First-principles data

## Ta5Ni8(10-11) slab (R-3m), 8.1 Å slab
vdW-DF3-opt2 results
work function: 4.8 eV

## Ta3W4Cr(110) slab (P4/mmm), 8.9 Å slab
DFT-HSE06 results
work function: 4.9 eV